BaWO4 in P2_1, monoclinic by PBE0 => volume per atom 15.2 Å³ per atom